When Y3CBi (Cmmm) is calculated with r2SCAN, the electronic DOS at the Fermi energy is 0.50 per eV per atom.

When BaIr2GaP (I4mm, No. 107) is calculated with r2SCAN, the electronic DOS at the Fermi energy is 0.20 per eV per atom.

We ran r2SCAN+rVV10 on Y6Te5S (C2/m, No. 12) and found that its electronic DOS at the Fermi energy is 0.17 per eV per atom.

We ran r2SCAN on Sr2ScS3 (P-3m1, No. 164) and found that its electronic DOS at the Fermi energy is 0.32 per eV per atom.